Simulation summary

Formula, Symmetry, System, Method, Remark, Cell spin magnetic moment [μB], Highest spin moment of any atom [μB]
Al₂GeSiO₇, Cm, "Si-site Sb (SbSi), 1 in 4", AM05, -, 1, 0.215
Na₃Sb, Cmcm, "Sb-site Sn (SnSb), under -1.2% of biaxial strain in the (11-20) plane, 1 in 8", GGA-PBEsol, -, 1, 0.237
ilmenite-type ZnGeO₃, R3̄, "neutral Zn vacancy (VZn), 40-atom cell", PBE+U, -, 1.996, 0.159
MgZn₂S₃, R3m, "Zn-site In (InZn) (site 3 of 4), 1 in 16", HSE03, doubtful, 0.500, 0.112